Within PBEsol+DMFT, L12 TiCo₃ (Pm3̄m, no. 221) ((001) biaxial strain, ε = -1.5%) is found to have a maximum dynamically screened moment of a d shell in the paramagnetic state of 0.391 Bohr magnetons, a highest instantaneous on-site magnetic moment of the d electrons of 1.616 Bohr magnetons and an effective mass enhancement of 1.678.
Within PBEsol+DMFT, NbIn (P2₁/m, no. 11) is found to have a maximum dynamically screened moment of a d shell in the paramagnetic state of 0.066 Bohr magnetons, a highest instantaneous on-site magnetic moment of the d electrons of 1.732 Bohr magnetons and an effective mass enhancement of 1.113.
Within PBEsol+DMFT, LiRhS2 (P-3m1) is found to have a maximum dynamically screened moment of a d shell in the paramagnetic state of 0.014 Bohr magnetons and a highest instantaneous on-site magnetic moment of the d electrons of 1.161 Bohr magnetons.
Within PBEsol+DMFT, V₄InC₂Sb (P6̄m2, no. 187) is found to have a maximum dynamically screened moment of a d shell in the paramagnetic state of 0.249 Bohr magnetons, a highest instantaneous on-site magnetic moment of the d electrons of 1.821 Bohr magnetons and an effective mass enhancement of 1.267.